When KAgVO3 in Cmcm is calculated with DFT-r2SCAN, the magnetic moment per atom is 0.17 μB per atom.

We ran DFT-r2SCAN on Sr₃ZrTi₂O₉ in P4/mmm ((110) biaxial strain, ε = +2%) and found that its total energy per atom referenced to zero strain is 10.46 meV/atom and its mean in-plane normal stress in the tension-positive convention is 6.601 GPa.

As measured, C (Fd-3m) has a smallest direct gap of 7.4 eV (diamond, 298 K). When C in Fd-3m is calculated with B3LYP, the computed smallest direct gap is 7.433 eV.

We ran DFT-PBE on NaY2ScS4 in C2/m (-1.5% uniaxial strain along [010]) and found that its volume is 20.4 Å³/atom.

Measurements on NaZn13 (Fm-3c) find a = 12.295 Å (cubic). When NaZn₁₃ in Fm3̄c is calculated with DFT-PBEsol, the cell parameter a is 12.04 Å, the mass per unit volume is 6.645 g/cc and the mean nearest-neighbor separation is 2.595 Å.

When BaSrHf₂O₆ in Pmm2 is calculated with PBE0@PBE, the computed smallest direct gap is 6.173 eV.

When VN in P63/mmc (-3% biaxial strain in the (0001) plane, other dimensions held) is calculated with PET-OMat-S (machine-learned potential), the total energy per atom referenced to zero strain is 37.27 meV/atom and the mean in-plane normal stress in the tension-positive convention is -24.56 GPa.

We ran DFT (LDA) on RbCuAlN₂ in P4̄m2 ((001) biaxial strain, ε = +1%) and found that its magnetic moment per atom is 0.00 μB per atom.